Simulation summary

Formula & Space group & System & Functional & Remark & Result \\
\hline
Tl2Pt5S6 & P21/c & - & hybrid DFT (HSE06) & - & calculated E$_g$^dir 1.91 eV; calculated E$_g$ (with SOC) 1.50 eV \\
Bi3O2Se3 & I4/mmm & neutral Bi vacancy & r²SCAN+rVV10 & unsure & total magnetic moment change ΔM upon vacancy formation 0.00 μ_B \\
tetragonal Hf$_5$N$_4$ (001) surface & I4/m & - & DFT (r2SCAN) & on (001), next to Hf & energy barrier for dissociating gaseous H$_2$ on the surface (r²SCAN) 0.127 eV; dissociation barrier of adsorbed H$_2$ (r2SCAN) 0.31 eV; r²SCAN transition state energy for dissociative chemisorption of H$_2$ 0.13 eV; r2SCAN energy of H$_2$ fragments coadsorbed on neighboring sites -1.31 eV \\
monoclinic ZnNi$_7$Al$_{16}$O$_{32}$ & Cm & - & r²SCAN+U & - & total magnetic moment per atom 0.0 Bohr magnetons per atom \\
cubic Ca$_5$B$_3$N$_6$ (100) surface & Im-3m & - & DFT (r2SCAN) & - & electron work function 3.1 eV \\
triclinic Y$_{16}$Mo$_{15}$SbO$_{48}$ (1-10) surface & P-1 & - & r²SCAN+U & - & E$_{surf}$ 1.5 J/m2 \\
Rb2AgNbSe4 & Fddd & - & an optimally tuned hybrid with spin-orbit coupling & - & calculated E$_{gap}$ 3.3 eV \\
Cu2GeSe2S & Cmc21 & - & HSE06+D3 & - & calculated E$_{gap}$ 1.3 eV \\